Simulation summary

Crystal; Case; Method; Remark; Et − Ev (+5/+4), a-In2O3 [eV]
O vacancy with added S near the amorphous HfO2/amorphous In2O3 interface; 5.4 Å into the a-HfO2 from interface 1; HISS; "one site in one model; a metastable level in HSE06; the defect moves or rebonds away from this site; a nearby site is lower; a lower state of another sort isn't counted; includes a wider rearrangement of the stack; an unsure charge correction; its depth differs with its charge; the same calculation in HSE06 missed its lab check"; 1.46